Computed values

| Crystal | System | Theory | Remark | Result |
|---|---|---|---|---|
| model 4 of the SiO2/Si(001) interface | mean line of the regular Si atoms inside the Si in a stack | r2SCAN ΔSCF on HSE06 geometries | one small model of the interface | Si 2p binding energy relative to the Si valence band maximum, calibrated to one measured line 99.32 eV |
| amorphous oxide of In and Ga in the atomic ratio 1:1 | In atom (bonded to 5 O; 3.36 Å from the defect) at interstitial H (charge -1; as a hydroxyl; nearest metals Ga at 2.5 Å, Ga at 2.5 Å, Ga at 2.5 Å, In at 2.5 Å and Ga at 3.1 Å) | LAK on r2SCAN geometries | such values missed their lab check, which had only other elements; a learned potential made the glass; metals trap two of the electrons, and in HSE06 such forms are almost never as stable as charge +1; includes a lasting rearrangement of the glass | C_Q (e²qQ/h) of ¹¹⁵In 154 MHz |
| Cl atom transfer from adsorbed CH3Cl to the Al-terminated RuAl(100) surface, leaving CH3* | - | optB88-vdW//rev-vdW-DF2 | not checked against measurements | surface reaction energy ΔE, each adsorbate in its own cell -2.43 eV |
| H/GaN(0001) | reaction GeH4(g) + H* → GeH3* + H2(g) (exchange with a surface group; the molecule's H atom bonds to the surface group's H atom, and the rest of the molecule stays on the surface) at a surface Ga atom, fractional H surface coverage 0.75, slab supercell with 1.05 nm² surface area per side | rev-vdW-DF2//r2SCAN+rVV10 | not checked against measurements | precursor-state adsorption energy before reaction (negative = bound) -0.57 eV; energy of reaction between isolated reactants and isolated products -0.45 eV; energy of reaction from isolated reactants to adsorbed products, before any product desorbs -0.63 eV; desorption energy of the gaseous product 0.17 eV |